First-principles data

LaSb (F-43m)
functional: r2SCAN
calculated E_g (direct): 1.532 eV

CO₂ (#62), at 3 GPa
functional: rev-vdW-DF2
remark: doubtful: the pseudopotential, basis or grid may have caused an error
calculated E_g (direct): 6.971 eV

Sr₂HfPtO₆ (#225)
functional: WC
calculated E_g (direct): 1.979 eV

BaZn2Si2O7 (Cmcm), +4.5% shear strain between [100] and [001]
functional: SCAN0
calculated E_g (direct): 6.396 eV
median of the energy distribution of optical transitions: 14.51 eV